First-principles data

At the PBEsol level, a free-standing 2D crystal of Sb2SeTe2 (+2.4% biaxial strain in its plane) (remark: doubtful) shows an electron affinity of 4.5 eV.
At the LDA level, a sheet of Mg2SnBr6 (+3% biaxial strain in its plane) shows an electron affinity of 4.1 eV.
According to WC, a free-standing 2D crystal of CrOCl has an electron affinity of 4.8 eV.
At the PBEsol level, a free-standing 2D crystal of GeSe (-1.5% biaxial strain in its plane) shows an electron affinity of 3.4 eV.
At the PBEsol level, a free-standing 2D crystal of As2SeTe2 (on the lattice of Sb2SeTe2) shows an electron affinity of 5.2 eV.
At the LDA level, a sheet of ScBiSe2Te (remark: doubtful) shows an electron affinity of 4.1 eV.
According to PW91, a sheet of PbSe (on the lattice of SnSe) (remark: doubtful: a control may not isolate what it is meant to, or may not be quite as described) has an electron affinity of 3.2 eV.
According to PBE, a free-standing 2D crystal of SiP has an electron affinity of 3.9 eV.
At the r2SCAN level, a free-standing 2D crystal of ordered GaSe0.25S0.75 (-0.8% uniaxial strain in its plane, at right angles to a shortest lattice vector) (remark: doubtful) shows an electron affinity of 3.6 eV.
According to PBE, a free-standing 2D crystal of ordered In0.5Ga0.5S0.25Se0.75 (remark: doubtful) has an electron affinity of 4.1 eV.
According to HSE06@PBE, a free-standing 2D crystal of Sb2S3 has an electron affinity of 5.0 eV.
At the PBEsol+D3(BJ) level, a free-standing 2D crystal of tin selenide (SnSe2) (+2% biaxial strain in its plane) shows an electron affinity of 5.5 eV.
According to r2SCAN, a free-standing 2D crystal of ordered SnS1.5Se0.5 (remark: doubtful) has an electron affinity of 5.4 eV.
According to LDA, a free-standing 2D crystal of indium aluminum gallium selenide (In3Al2GaSe6) (+1.5% uniaxial strain along a shortest lattice vector) (remark: doubtful) has an electron affinity of 4.8 eV.
At the rSCAN level, a free-standing 2D crystal of SnSb2Te4 (+1% biaxial strain in its plane) shows an electron affinity of 4.3 eV.
At the HSE06+D3(BJ) level, a sheet of Al2NCl (+3% biaxial strain in its plane) shows an electron affinity of 2.4 eV.
According to PBE, a free-standing 2D crystal of platinum selenide (PtSe2) has an electron affinity of 4.4 eV.
According to PBEsol, a free-standing 2D crystal of ordered ZrNCl0.5Br0.5 (remark: doubtful) has an electron affinity of 4.6 eV.
According to PBE, a free-standing 2D crystal of tungsten telluride (WTe2) has an electron affinity of 3.5 eV.
At the PBE level, a sheet of WSSe (remark: doubtful) shows an electron affinity of 4.1 eV.
At the r2SCAN level, a sheet of PtTe2 (+2.25% uniaxial strain along a shortest lattice vector) shows an electron affinity of 4.1 eV.
At the r2SCAN level, a free-standing 2D crystal of GeSb2Te4 (remark: doubtful) shows an electron affinity of 4.6 eV.
At the PBE level, a free-standing 2D crystal of CrSBr (-2.4% uniaxial strain in its plane, at right angles to a shortest lattice vector) shows an electron affinity of 5.3 eV.
According to r2SCAN+rVV10, a free-standing 2D crystal of ordered GeS0.75Se0.25 has an electron affinity of 3.4 eV.